isolated Co adatom on Ru(0001) with 25% Zn in the top layer by PBEsol (remark: the added element's arrangement is assumed) → adatom–Ru bond length (shortest) at the lowest-barrier diffusion transition state 2.20 Å, saddle-point height over the outermost atom of the clean surface, lowest-energy hopping path 1.52 Å, Bader charge in the transition state (TS) of the easiest hop 0.11 e, abs(μ_spin) on the adatom (Hirshfeld, easiest-hop saddle) 1.86 μ_B